r²SCAN+rVV10 run on SrH4O2I2 (space group C2/m, no. 12), Se dopant on an I site, site fraction 1/6 finished: theoretical maximum gap around the Fermi energy = 3.244 eV, theoretical E_gap (HOMO-LUMO) = 0.950 eV
hybrid DFT (HSE06) run on RbC3O3 (space group C2/m), neutral C vacancy (site 2 of 2), 28-atom cell finished: theoretical maximum gap around the Fermi energy = 2.303 eV, theoretical E_gap (HOMO-LUMO) = 1.395 eV
DFT (LDA) run on Ca2SnO4 (space group Pbam, no. 55), Y dopant on a Sn site, site fraction 1/4 finished: theoretical maximum gap around the Fermi energy = 2.772 eV, theoretical E_gap (HOMO-LUMO) = 0.000 eV [experimental value: undoped Ca2SnO4 (Pbam): band gap = 5.05 eV]
MGGAC run on Be2CuGaTe4 (space group I-42m), I substituting for Te, 1 in 16 finished: theoretical maximum gap around the Fermi energy = 1.107 eV, theoretical E_gap (HOMO-LUMO) = 0.000 eV